First-principles data

Ga$_4$InAlN$_6$ (Cm) by PBE+D3 (remark: doubtful: it includes the strain energy of another functional's geometry) → ΔE$_{mix}$ vs. Cmc21 InGa$_2$N$_3$ and Cmc21 AlGa$_2$N$_3$ 14.84 meV/atom